Computed values

Cu2Co3Y (space group P6/mmm, hexagonal), neutral B interstitial defect, 36-atom cell, μ_i = μ_i(pure element) by BEEF-vdW (remark: doubtful: it includes the strain energy of another functional's geometry) -> formation energy 0.67 eV
Zr2S3 (space group C2/m), neutral Zr vacancy (site 1 of 3), 30-atom cell, S-rich by r2SCAN -> formation energy -1.76 eV
SnPbMgS3 (space group P3m1, trigonal), neutral vacancy on the Pb sublattice, 24-atom cell, μ_i = μ_i(pure element) by LDA (remark: doubtful: it includes the strain energy of another functional's geometry) -> formation energy 1.17 eV
MnTl2Cl2Br4 (space group I4/mmm, tetragonal), neutral vacancy on the Br sublattice, 36-atom cell, μ_i = μ_i(pure element) by SevenNet-l3i5 (machine-learned potential) -> formation energy 0.32 eV